Calculated properties

C_N at the 180° (10-10) domain wall in wurtzite AlN, zigzag IDB* under +4% biaxial strain normal to the polar axis, one defect in charge state -1 per 94 Å² of boundary by r2SCAN+rVV10 → shortest bond of C (at its best place at the wall) 1.93 Å, Bader charge of C (at its best place at the wall) -3.11 e, shortest bond of C (in its preferred domain) 1.93 Å, Bader charge of C (in its preferred domain) -3.09 e